Simulation summary

- monoclinic zirconium oxide [#14], Va_O–Al_Zr center, charge 0, spin 1/2, on the O site with 3 Zr at a mean 2.09 Å, about C1 symmetry, nucleus: Zr with 6 O at 2.04 to 2.29 Å, 3.45 Å from the atom with the most spin: r²SCAN on HSE06 geometries (remark: not checked against measurements) quadrupole coupling eQVzz/h of ⁹¹Zr -51.5 MHz